Calculated properties

Task: estimate the r2SCAN meta-GGA result for an excess hydrogen atom in a-Cu60Zr40 (in one cell, at the highest saddle of the easiest endless path, with nearby atoms Cu 1.67, Zr 2.07, Zr 2.14, Zr 2.33 Å away) (remark: a learned potential made the glass).
Answer: H net atomic charge (Bader partitioning) -0.61 e, estimated partial volume per H atom 2.1 Å³ and maximum host-atom displacement (Zr atom) 0.22 angstrom

Task: estimate the r2SCAN meta-GGA result for one H trapped in an O vacancy in amorphous SnO2 (defect charge 0, Sn–H bond of 1.77 Å, H to nearest O 2.55 Å) (remark: a learned potential made the glass).
Answer: Bader net charge on hydrogen -0.39 e

Q: What does r2SCAN meta-GGA give for the V_N–H complex in Nb4N3 (I4/mmm, no. 139) (energetically preferred N site, 6 Nb in the coordination shell of H)?
A: The partial charge on hydrogen from Bader analysis is -0.71 e and the hydrogen atomic volume V from Bader partitioning is 4.5 Å³.

Task: estimate the r2SCAN meta-GGA result for single hydrogen atom at an oxygen vacancy site in amorphous In-W-Zn oxide, cation ratio In:W:Zn = 3:1:2 (one H–Zn bond (1.86 Å) and one H–In bond (1.89 Å), first O neighbour of H at 2.53 Å, defect in the 0 charge state) (remark: a learned potential made the glass).
Answer: Bader net charge on hydrogen -0.41 e

Task: estimate the r2SCAN meta-GGA result for an excess hydrogen atom in a-W4N (in one simulation cell, at the highest saddle point of the most favorable long-range diffusion path, 1.70, 1.77 and 1.80 Å from neighboring W atoms) (remark: a learned potential made the glass).
Answer: H net atomic charge (Bader partitioning) -0.49 e, estimated partial volume per H atom 3.4 Å³ and maximum host-atom displacement (W atom) 0.20 angstrom

Task: estimate the r2SCAN meta-GGA result for single hydrogen atom at an oxygen vacancy site in amorphous In-Ga-Sn oxide, cation ratio In:Ga:Sn = 4:1:1 (charge: 0, H–In bonds: 2.01 Å, 2.09 Å, 2.37 Å, H to nearest O: 2.60 Å) (remark: a learned potential made the glass).
Answer: Bader net charge on hydrogen -0.47 e